DFT results

bare Cu(111), reaction Ru(PhEt)(Et-chd) → Ru(PhEt)* + Et-chd* (Ru(PhEt)(Et-chd) = (1-ethyl-1,4-cyclohexadiene)(ethylbenzene)ruthenium) at a full inhibitor layer of butanethiol (bound by BuSH → C4H9S* + ½ H2; 6.1 per nm²), 1.48 nm² cell by r2SCAN+rVV10 (remark: not checked against measurements; a structure isn't fully relaxed; a surface atom is drawn up, over an unknown barrier; from a constrained structure, not a true saddle; its electronic state is in doubt) → transition-state energy (relative to the separated reactants) 4.55 eV, activation barrier (from the adsorbed state) 5.14 eV, shift of the transition-state energy by the inhibitor (inhibited less uninhibited surface, each at its best site) 4.83 eV